At the VASP (PBEsol) level, GaSb, doped with 10^19 cm⁻³ Cd, grown at 550 °C with anion share 0.5 (remark: in holes, at the solubility limit) shows a log10 of the doping limit per cm³ of 20.18.
According to VASP (PBEsol), SiC (polytype 4H, dopant Al, dopant concentration 10^20.1/cm³, growth temp. 1400 °C, anion share 1) (remark: in holes, at the solubility limit) has a log10 of the doping limit per cm³ of 19.18.
At the VASP (PBEsol) level, tantalum-doped WS$_2$ containing 20 mol% MoS$_2$, with a dopant concentration of 10^20.7 cm⁻³, after growth in 10^0 bar of hydrogen at 1100 °C and anion share 0.75 (remark: hydrogen from H2 or its compound with the anion, whichever gives it the lower chemical potential; in holes, at the solubility limit) shows a log10 of the doping limit per cm³ of 20.99.
According to VASP (PBEsol with hybrid band edges), Ga-doped Ge (10^20.11 cm⁻³) grown at 900 °C (remark: in holes, at the solubility limit) has a log10 of the doping limit per cm³ of 20.67.